Computed values

The (110) surface plane of B1 indium(III) arsenide (film thickness 8.0 Å) was studied in r2SCAN, where its DOS within ~0.2 eV of EF equals 0.342 states/eV per atom. Within AM05, BaYAgSSe2 (Cmcm) (remark: doubtful: it includes the strain energy of another functional's geometry) is found to have a formation energy of -1.59 eV/atom. Within MACE-MPA-0 (machine-learned potential), Cu3GeO4 (Pmn2_1) is found to have a lowest optical phonon frequency at Γ (imaginary shown as negative) of 51.91 cm^-1. A substitutional calcium impurity at the strontium site in Fe2OSe2Sr (Pmmn) (site fraction 1/4) was studied in r2SCAN+rVV10 (remark: not the ground state), where its net μ_spin per cell equals 32 μ_B and its maximum local spin moment equals 3.364 μ_B.